## the reaction Al(EtCp)Cl2* → AlCl2* + (EtCp)* on Al/Ru-terminated RuAl(110)
r²SCAN+rVV10//rev-vdW-DF2 results
remark: the same calculation in rev-vdW-DF2 missed its lab check; the slab's lower magnetic state isn't used
energy of the activated complex relative to the reactant in the gas phase: -3.27 eV

## diamond cubic silicon (space group Fd-3m), Sn_Si-Zn_Si associate, μ_tot(q = -1) = 1 μB, μ_tot(q = -2) = 0 μB
DD-r²SCAN results
remark: such barriers missed their lab check, and real ones can be far lower
classical electron-capture energy barrier from the crossing of the configuration-coordinate curves, initial charge -1: 0.01 eV
nonradiative electron capture barrier in the Marcus approximation, charge state -1 before capture: 0.02 eV
Marcus barrier height for hole trapping at the defect with charge -2: 1.18 eV

## F-terminated m-HfO₂(-111) (18.3 F nm⁻²), reaction HfH4* → Hf vacancy + HfH4(g) at a top Hf atom (originally bonded to 6 F; already out on the surface, 6.3 Å from its lattice site), surface: rebuilt, cell area: 1.31 nm²
RPBE//r²SCAN+rVV10 results
remark: not checked against measurements; the last uptake includes an O atom's return to its site; the surface has many rebuilt forms, and lower ones may exist; the surface is metastable, as it has a lower form
etch product desorption energy: 2.09 eV

## surface step Al(CH₃)₃(ads) → Al(CH₃)₂(ads) + CH₃(ads) on Al/Rh-terminated RhAl(110) with a preadsorbed CH₂CHCH₂ coverage of 3.0 nm⁻², A = 1.01 nm²
rev-vdW-DF2 results
remark: this method puts whole depositions too far uphill
reaction energy with each species adsorbed separately: -0.47 eV

## C₆H₆ on the (100) surface of iridium
r²SCAN+rVV10//rev-vdW-DF2 results
remark: the same calculation in rev-vdW-DF2 missed its lab check
binding energy to the surface (negative if bound): -3.58 eV
formation energy referenced to gas-phase CH₄ and H₂: 3.69 eV

## OH-covered monoclinic HfO₂(-111) (2.3 terminal OH nm⁻², 2.3 bridging OH nm⁻²), band of the antisymmetric deformation of CH3 bonded to C (mixed with the scissor of CH2 bonded to two C; 2 modes per cell) at the reacting site after the step O-H* + Si(nPr)Cl3 → O-Si(nPr)Cl2* + HCl, simulation cell of 1.3 nm²
GGA-PBEsol results
remark: such values missed their lab check in r2SCAN+rVV10; the product may have lower forms
intensity-weighted ⟨ν̃_harm⟩: 1422 cm⁻¹

## cubic tantalum carbide (TaC) (space group Fm-3m), Os diffusion by exchange with a vacancy, Ta sublattice, paired with V_Ta, rich limits at the elemental references or the onset of spontaneous vacancy formation, other compounds not considered
optB86b-vdW on r²SCAN geometries results
remark: the same calculation in r2SCAN missed its lab check; diffusion in real samples may be far faster
diffusion activation energy at the equilibrium vacancy concentration under Ta-rich conditions: 7.57 eV
diffusion activation energy at the equilibrium vacancy concentration under C-rich conditions: 6.98 eV

## α-cristobalite SiO₂(101) surface with 4.9 single silanol groups/nm², reaction O-GeF3* + H2O → O-GeF2(OH)* + HF (co-reactant's ligand exchange; following O-H* + GeF4 → O-GeF3* + HF; the grafted Ge is bonded to one O of the surface), simulation cell of area 1.63 nm²
transition-state theory on HSE06-D3(BJ)//r²SCAN+rVV10 with a CCSD(T) cluster correction results
remark: r2SCAN+rVV10 missed its lab check on barriers; a higher saddle may lie on the way; the products lie above the transition state
log10 of the reaction rate per free site (s⁻¹) from the gas phase at 1 Torr and 100 °C: 2.2
log10 of the reaction rate per free site (s⁻¹) from the gas phase at 1 Torr and 200 °C: 1.7
log10 of the reaction rate per free site (s⁻¹) from the gas phase at 1 Torr and 300 °C: 1.4
log10 of the reaction rate per free site (s⁻¹) from the gas phase at 1 Torr and 400 °C: 1.2
log10 of the first-order rate constant in s⁻¹ for barrier crossing from the adsorbed state at 100 °C: 6.7
log10 of the first-order rate constant in s⁻¹ for barrier crossing from the adsorbed state at 200 °C: 7.8

## amorphous ternary oxide containing gallium and zinc in a mole ratio of 1 to 1, O atom (bonded to 1 Ga and 2 Zn; 2.87 Å from the defect) at an O vacancy holding one H (charge -1; as H on metal; the missing O was bonded to 1 Ga and 3 Zn; nearest metals Ga at 1.8 Å, Zn at 2.6 Å, Zn at 2.6 Å, Zn at 2.7 Å and Ga at 2.8 Å)
LAK on r²SCAN geometries results
remark: such values missed their lab check; a learned potential made the glass; metals trap two of the electrons; includes a lasting rearrangement of the glass
nuclear quadrupole coupling constant C_Q of ¹⁷O: 4.97 MHz

## interstitial Bi in amorphous W₂C, optimized from starting points in the largest free-volume pockets, avg. over sites
PBEsol on r²SCAN geometries results
remark: the same calculation in r2SCAN missed its lab check; a learned potential made the glass; other atoms move most in some hops; single hops understate the barrier to diffusion
minimum single-hop barrier: 2.01 eV

## aqueous-phase Si–N bond cleavage by H2O in the silicon nitride model cluster Si(OH)₃-NHSiH₃, in neat water with 6 additional explicit waters, associative route
ωB97M-V/C-PCM//B3LYP-D4 results
remark: this method missed its lab check; the change with temperature is unreliable; ωB97M-V's Si-N barriers are far below those from measured etch rates
log10 of the Eyring rate constant per bond (s⁻¹) in pure water at 80 °C: -0.3
log10 of the Eyring rate constant per bond (s⁻¹) in pure water at 160 °C: 0.2

## Zn+Sn co-substituted rocksalt GaN (cation-site fractions: 25% Zn, 25% Sn), relaxed lattice parameters and positions (zero stress), one Ga₂₄Zn₁₂Sn₁₂N₄₈ SQS, no configurational averaging
GGA-PBEsol results
remark: the same calculation in r2SCAN+rVV10 missed its lab check
energy relative to the wurtzite phase: 575.3 meV per formula unit